formula & space group & functional & average volume per atom [Å³ per atom] \\
\hline
Ag$_3$AlGe$_2$ & #51 & r2SCAN & 18.8 \\
Nb$_2$HgZn$_2$Al$_2$Si$_2$ & #11 & r2SCAN & 16.4 \\
InWO$_3$ & #12 & r2SCAN & 14.2 \\
MnZrO3 & Pnma & r2SCAN+U & 11.9 \\
Ga$_2$B$_3$ & #2 & r2SCAN & 12.3 \\
BaSrBi2OSe4 & P21/m & r2SCAN & 30.3 \\
CuSc$_2$O$_4$ & #15 & r2SCAN+rVV10 & 12.1 \\
Ca$_3$IrO$_5$ & #2 & r2SCAN+rVV10 & 12.9 \\